DFT results

NV⁻ center in diamond under (+2, +2, −1)% strain | r2SCAN hyperfine tensor with core polarisation | a_iso(¹³C) at C1: 135 MHz
NV⁻ center in 3C-SiC with 0.8% ¹³C and 7% ²⁹Si under (0, 0, +1)% strain | VASP (PBE) and PyCCE | a_iso(¹³C) at C1: 40.8 MHz | number of nuclear spins usable as memories per center: 0.721 | inhomogeneous spin coherence time: 2.07 µs | transverse relaxation time T2: 1.11 ms